{"formula": "LaPt2GeSi", "case": "slab cut parallel to the (010) plane, ~11 Å thick ({100} of the parent tetragonal lattice)", "xc": "GGA-PBEsol", "electron work function [eV]": 4.08}
{"formula": "HfWO4", "sg": "Cmmm", "case": "(010) surface, t_film = 13.9 Å", "xc": "GGA-PBE", "electron work function [eV]": 3.61}
{"formula": "orthorhombic TiNiSi", "case": "(100) surface, t_film = 9.2 Å", "xc": "GGA-PBE", "electron work function [eV]": 4.70}
{"formula": "fcc Cs", "case": "(110) surface, t_film = 13.4 Å", "xc": "PBE+D3(BJ)", "electron work function [eV]": 2.03, "expt.": "Cs (bcc, Im-3m): work function = 2.18 eV (single crystal, (110) face)"}
{"formula": "RuNiGe2", "sg": "P21/m", "case": "(001) surface, t_film = 12.6 Å", "xc": "GGA-PBEsol", "electron work function [eV]": 4.57}
{"formula": "LiAg2Cd", "sg": "Fm-3m", "case": "(110) surface, t_film = 9.4 Å", "xc": "PBE+D3", "electron work function [eV]": 3.94}
{"formula": "CsCl-type RuSi", "sg": "Pm-3m", "case": "(110) surface, t_film = 8.2 Å", "xc": "GGA-PBE", "electron work function [eV]": 4.90}
{"formula": "HfSeTe", "case": "P substituting for Se in a sheet, 1 in 12", "xc": "GGA-PBEsol", "electron work function [eV]": 4.95}